- Tl₂ZrS₃ (space group P2₁/m, monoclinic): HSE06+SOC undoped Seebeck coefficient (900 K) 196 μV/K
- Cd₃BeTe₄ (space group P-43m, cubic): r²SCAN+rVV10 and r²SCAN elastic constant (C11) 61.6 GPa, elastic constant (C12) 39.0 GPa, elastic constant (C44) 23.6 GPa
- Mn₃B₄ (space group Immm, orthorhombic), B 1s core-level photoemission, reference: ZrB2, in space group 191: r²SCAN binding energy from the Fermi level 187.71 eV, binding energy shift -0.19 eV, initial state part of the shift 0.01 eV, screening part of the shift -0.20 eV
- LaPS (space group Pnma, orthorhombic), positive charge carriers (holes): r²SCAN+SOC (remark: The undoped crystal's own electrons and holes change the coefficient by 10 μV/K or more up to 10¹⁹ per cm³ at 600 K and up to 10²⁰ at 900 K, and the second set's often at heavier doping and lower temperature too. Those values, of which some even have their sign reversed, hang on the gap, and on giving electrons and holes the same relaxation time. r2SCAN usually makes a gap too narrow. HSE06 gives these bands a gap of 0.73 eV) Seebeck coefficient at 300 K (doping 1e+18 per cm³) 644 μV/K, Seebeck coefficient at 300 K (doping 1e+19 per cm³) 446 μV/K, Seebeck coefficient at 300 K (doping 1e+20 per cm³) 248 μV/K, Seebeck coefficient at 300 K (doping 1e+21 per cm³) 75 μV/K
- InSb3F18 (space group P-3c1): r²SCAN and r²SCAN+rVV10 electronic permittivity 2.20, ionic permittivity 2.87, refractive index 1.48, birefringence 0.000, reflectance below the gap 0.038, electronic polarisability 20.0 Å³ per formula unit
- Sr₂VS₄ (space group Pnn2, orthorhombic), at 300 K: r²SCAN+rVV10 frequency below which heat is carried (50%) 29 cm-1, frequency below which heat is carried (90%) 132 cm-1
- AlC₄N₂H₄Br₃ (space group C2/c, monoclinic): r²SCAN+rVV10 rms displacement at 298 K (Al, a) 0.131 Å, rms displacement at 298 K (Al, b) 0.143 Å, rms displacement at 298 K (Al, c) 0.136 Å, rms displacement at 298 K (C, a) 0.176 Å, rms displacement at 298 K (C, b) 0.174 Å, rms displacement at 298 K (C, c) 0.158 Å
- MgCo2O4 (space group Fd-3m), at 300 K: r²SCAN+U frequency below which heat is carried in 100 nm grains (50%) 154 cm-1, frequency below which heat is carried in 100 nm grains (90%) 333 cm-1